Hg3 Se4 Sn1 (No. 121), Au-for-Hg substitution (site 2 of 2), substituted fraction x = 1/12; PET-MAD-S 1.6 (machine-learned potential); substitution energy 0.42 eV
Hf1 Sc4 Y1 (No. 38), Ta-for-Y substitution, substituted fraction x = 1/6; N12 (remark: doubtful: it includes the strain energy of another functional's geometry); substitution energy 0.62 eV
Ba2 O3 Sr1 (No. 70), N-for-O substitution (site 1 of 2), substituted fraction x = 1/12; DFT-LDA (remark: doubtful: it includes the strain energy of another functional's geometry); substitution energy 5.58 eV
As3 Sb1 Si2 Zn2 (No. 5), Bi-for-Sb substitution, substituted fraction x = 1/4; r²SCAN; substitution energy 0.58 eV
BaYP2O8 (P-3m1), Cl substituting for O (1-fold site), 1 in 24; GGA-PBEsol; substitution energy -0.64 eV
Ga3 Pt4 Sn1 Sr2 (No. 115), Ge-for-Sn substitution, substituted fraction x = 1/4; HSE; substitution energy -0.02 eV
HfTa2Nb3N6 (P-6m2), S substituting for N (next to 6 Nb), 1 in 24; BEEF-vdW (remark: doubtful: it includes the strain energy of another functional's geometry); substitution energy 2.88 eV
Ge2 Sr1 (No. 166), Sn-for-Ge substitution (site 1 of 2), substituted fraction x = 1/16; HSE (remark: doubtful: it includes the strain energy of another functional's geometry); substitution energy 0.00 eV
α-Sn (No. 227), Pb substitutional, substituted fraction x = 1/32; vdW-DF3-opt1 (remark: doubtful: it includes the strain energy of another functional's geometry); substitution energy 0.40 eV
Ga1 Ir3 Y2 (No. 194), Zn-for-Ga substitution, substituted fraction x = 1/6; PET-OMat-S (machine-learned potential); substitution energy 0.68 eV
Co2 Ga1 Zr5 (No. 140), Zn-for-Ga substitution, substituted fraction x = 1/4; vdW-DF-C09 (remark: doubtful: it includes the strain energy of another functional's geometry); substitution energy 0.77 eV
orthorhombic MnAl<sub>6</sub>, Li-for-Mn substitution, substituted fraction x = 1/4; r²SCAN; substitution energy 1.61 eV
Pt5Ni3Ge7Si (Pm), Al substituting for Ge (site 7 of 7), 1 in 21; HSE; substitution energy -0.92 eV
Ag2 As1 Cu1 O4 (No. 1), Hg-for-Ag substitution (8-fold site), substituted fraction x = 1/10; r2SCAN+D3(BJ); substitution energy -0.15 eV
In1 La1 Ni2 (No. 51), Pb-for-In substitution, substituted fraction x = 1/8; AM05 (remark: doubtful: it includes the strain energy of another functional's geometry); substitution energy 0.23 eV
Sn2GeSi (I212121), Sb substituting for Sn (next to 2 Ge and 2 Sn), 1 in 16; GGA-PBEsol (remark: doubtful); substitution energy 0.34 eV
VNi (Pnma), Au substituting for Ni (11-fold site), 1 in 16; AM05 (remark: doubtful: it includes the strain energy of another functional's geometry); substitution energy 0.85 eV
Al1 Ga1 N1 P1 (No. 8), S-for-P substitution (site 2 of 3), substituted fraction x = 1/9; r2SCAN+D3(BJ)-ATM; substitution energy -0.41 eV
Fe1 Li1 O8 W2 (No. 15), Sn-for-Fe substitution, substituted fraction x = 1/4; vdW-DF2 (remark: not the ground state; doubtful: it includes the strain energy of another functional's geometry); substitution energy -0.83 eV
Sr2PdAg (P4/mmm), La substituting for Sr, 1 in 16; GGA-PBEsol; substitution energy -0.30 eV
Bi1 Sb2 Sc4 (No. 122), Ge-for-Sb substitution, substituted fraction x = 1/8; r²SCAN; substitution energy 0.30 eV
ordered Hf<sub>1.5</sub>Zr<sub>0.5</sub>C (No. 166), vanadium-for-Hf substitution, substituted fraction x = 1/12; GGA-PBEsol; substitution energy 0.90 eV
Cu3 Pt1 (No. 221), Mn-for-Pt substitution, substituted fraction x = 1/8; r²SCAN; substitution energy 0.37 eV
rutile-type IrO<sub>2</sub>, Mn-for-Ir substitution, substituted fraction x = 1/8; TM (remark: doubtful: it includes the strain energy of another functional's geometry); substitution energy -2.81 eV